Simulation summary

* V9O23 [Pmmn]: r2SCAN+U (remark: the magnetic order is undecided) largest atomic moment 0.48 μB, magnetisation 0.02 T, lead of parallel spins over the best other order 0.0 meV per magnetic atom
* Fe3Al2Si3 [P-1], temperature: 300, doping: 20: r2SCAN's bands with HSE06's correction to the gap (without spin-orbit coupling) computed band gap of the bands used, negative for an overlap 1.00 eV